DFT results

Calculations on 15R-SZn (space group R3m) (-4.5% strain along [1-100], no Poisson relaxation) with r2SCAN yield an average nearest-neighbor distance of 2.292 Å, a smallest first-neighbour distance of sulfur of 2.291 Å and a longest S–neighbour distance in the first coordination sphere of 2.308 Å.
Calculations on trigonal Ba3HfO9Zr2 (space group P-3m1) (under +2.25% shear between [0001] and [11-20]) with HSE06 yield an average nearest-neighbor distance of 2.255 Å, a smallest first-neighbour distance of oxygen of 2.070 Å and a longest O–neighbour distance in the first coordination sphere of 2.117 Å.
With r2SCAN, we obtain for orthorhombic AuTi3 (space group Cmcm) (constrained to the Ti3Rh lattice) an average nearest-neighbor distance of 2.614 Å and a mean Au-site bond distance (CN = 8) of 2.714 Å.
With HSE06, we obtain for monoclinic Al2B2GaN5 (space group Cm) (under +3.6% shear between [001] and [010]) an average nearest-neighbor distance of 1.669 Å, a smallest first-neighbour distance of boron of 1.561 Å and a longest B–neighbour distance in the first coordination sphere of 1.761 Å.